formula & space group & system & method & remark & result \\
\hline
ordered ZnS$_{0.75}$Te$_{0.25}$ & R3m & Vac$_{Zn}^{×}$ defect (site 1 of 4), relative to the pure elements, supercell of 32 atoms & MACE-MPA-0 (machine-learned potential) & - & energy of formation 2.09 eV \\
MgO2 & Pa-3 & Cd substituting for Mg, 1 in 16 & hybrid DFT (HSE06) & - & energy of substitution 4.01 eV \\
CsRbNa$_{4}$Ag$_{6}$P$_{4}$ & P2/m & - & PET-OMat-S (machine-learned potential) & - & bulk modulus B$_{0}$ 26 GPa \\
scheelite-type HfGeO$_{4}$ & - & Ba$_{Hf}$ defect, 1/4 substitution & DFT (r2SCAN) & - & total magnetization of the cell 2 μ_B; largest single-site spin moment (m$_{max}$) 0.278 μ_B \\
HfCo$_{2}$P$_{2}$ & P-3m1 & - & r2SCAN+rVV10 & - & formation energy per atom -0.88 eV atom⁻¹ \\
Zn$_{8}$S$_{3}$Se$_{3}$Te$_{2}$ & P3m1 & Vac$_{Zn}^{×}$ defect (site 4 of 8), periodic cell with 48 atoms & DFT (r2SCAN) & - & average outward relaxation of the first-neighbor shell around the defect 0.055 Å; max. displacement of host atoms 0.168 Å \\
NbMnIrAl & F-43m & - & PET-OMat-S (machine-learned potential) & - & lowest Γ-point phonon frequency excluding acoustic modes (imaginary reported as negative) 192.3 cm⁻¹ \\
TiCoAs & Pnma & - & DFT (PBEsol) & - & density of states within about 0.4 eV of the Fermi energy 0.566 states/eV per atom \\
V$_{3}$GaO$_{8}$ & P1 & P$_{O}$ defect (site 6 of 8), 1/24 substitution & rMS-RPBEl & doubtful: it includes the strain energy of another functional's geometry & energy of substitution 5.65 eV \\
MnRu$_{2}$As & P4/mmm & As$_{Mn}^{×}$ defect, relative to the pure elements, supercell of 32 atoms & DFT (PBEsol) & - & energy of formation 0.24 eV \\
SrSn2Te3 & Pmc21 & - & r2SCAN+rVV10 & doubtful: it includes the strain energy of another functional's geometry & formation energy per atom -0.79 eV atom⁻¹ \\
Pb2ZrTiO6 & Cm & N substituting for O (next to 2 Zr), 1 in 18 & hybrid DFT (HSE06) & - & calculated width of the largest electronic gap close to E$_{F}$ 1.490 eV; calculated highest occupied to lowest unoccupied eigenvalue gap 1.435 eV; total magnetization of the cell 1 μ_B; largest single-site spin moment (m$_{max}$) 0.701 μ_B \\
SrPt4P6 & C2/c & - & DFT (r2SCAN) & - & volume per atom 17.4 Å³/atom \\
ordered Hf$_{0.5}$Ti$_{0.5}$B$_{2}$ (100) surface & I-4m2 & 6.4 Å thick & SCAN+rVV10 & doubtful: it includes the strain energy of another functional's geometry & surface energy σ 4.04 J m-2 \\
BaMnAl$_{3}$ & Pm-3m & - & DFT (PBEsol) & - & ν (Hill average) 0.219; polycrystalline P-wave velocity 5.699 km s⁻¹; polycrystalline transverse sound velocity 3.418 km s⁻¹; Debye temperature derived from elastic moduli 408.3 K \\
La$_{3}$FeC$_{3}$ (100) surface & Cmcm & 8.6 Å thick & hybrid DFT (HSE06) & - & density of states within about 0.2 eV of the Fermi energy 0.276 states/eV per atom; spin polarisation of the electronic states near the Fermi level 62.72 %; largest single-site spin moment (m$_{max}$) 1.843 μ_B \\